Computed values

When ZrHf2CN2 (Imm2) is calculated with PET-OMat-S (machine-learned potential), the formation energy is -1.58 eV per atom.
We ran DFT-PBEsol on TaIrAl (P-62m) and found that its formation energy is -0.65 eV per atom.
When ZrTa3C4 (I4/mmm) is calculated with SevenNet-l3i5 (machine-learned potential), the formation energy is -0.70 eV per atom.
We ran PET-OMAD-S (machine-learned potential) on Sc2InGa2N5 (C2/m) and found that its formation energy is -0.83 eV per atom.